Calculated properties

Calculations on Al2CuGa (No. 123) with DFT (r2SCAN) yield a formation energy from the elements of -0.05 eV/atom.
Calculations on BiHoK2S4 (No. 10) with r2SCAN+rVV10 yield a formation energy from the elements of -1.58 eV/atom.